## bare W(110) against amorphous Si3N4 having 4.3 NH2 and 4.3 NH sites per nm², initial uptake of Si2Cl6 after the inhibitor (dimethylamino)trimethylsilane (100 Pa; a layer with a one-molecule gap in each cell wherever it stays), precursor pressure of 10 Pa
transition-state theory on rev-vdW-DF2//r²SCAN+rVV10 (no better than guessing on published processes) results
remark: this method missed its lab check on sticking probabilities; first steps on ideal surfaces, not a film's selectivity; one patch of a glass that a learned potential made; the slab has a lower form; this approach missed its lab check on selectivity; uptake on W(110) may be too high
log10 of the uptake rate on W(110) over that on Si3N4 (250 °C): 2.5
log10 of the uptake rate on W(110) over that on Si3N4 (400 °C): 3.4
log10 of the uptake rate on W(110) over that on Si3N4 (550 °C): 3.9